| Formula | Space group | Method | Heat of formation [eV atom⁻¹] |
|---|---|---|---|
| orthorhombic lithium copper vanadium sulfide (Li<sub>2</sub>CuVS<sub>4</sub>) | No. 16 | r²SCAN | -1.06 |